Simulation summary

| compound | space group | system | functional | result |
|---|---|---|---|---|
| ordered MoS0.8Se1.2 | P-3m1 | - | rev-vdW-DF2 | near-Fermi-level density of states (DOS, window half-width ≈ 0.4 eV) 0.437 states/eV per atom |
| filled skutterudite LaRu4P12 | - | (001) biaxial strain, ε = -1.5% | optB88-vdW | near-Fermi-level density of states (DOS, window half-width ≈ 0.4 eV) 0.179 states/eV per atom; E_strain 7.429 meV per atom; average in-plane stress (σxx + σyy)/2 (tensile > 0) -5.137 GPa |
| NiCo2As2Cl2 | Cm | +0.75% shear, axes [010] and [001] | DFT (PBEsol) | near-Fermi-level density of states (DOS, window half-width ≈ 0.4 eV) 0.526 states/eV per atom; E_strain 0.102 meV per atom; tangential stress 0.274 GPa |
| ordered Hf0.5Zr0.5TaTe4 | P2/m | uniaxial strain ∥ [010]: -2.4% | PBE+D3(BJ) | near-Fermi-level density of states (DOS, window half-width ≈ 0.4 eV) 0.483 states/eV per atom; E_strain 4.573 meV per atom; longitudinal stress in uniaxial tension (+) or compression (−) -2.293 GPa |